ZrTi3S7Se in P3m1, on the lattice of ZrSn3S7Se
functional: rVV10
remark: without LO-TO splitting
highest Γ-point phonon frequency: 312 cm-1

In3AlAs4 in I-42m
functional: DD-RSH-CAM
calculated lowest direct band-gap energy E_dir: 0.917 eV

2H-MoTe₂, +2% [0001] uniaxial strain
functional: r2SCAN+rVV10
calculated electronic band gap: 0.97 eV
lab value: unstrained MoTe2 (2H, P63/mmc): band gap 1.0 eV

pyrochlore Lu2V2O7 in Fd-3m, +2.4% uniaxial strain along [110]
functional: r²SCAN
minimum optical phonon frequency ω_min at the Γ point (imaginary modes negative): -108.0 cm-1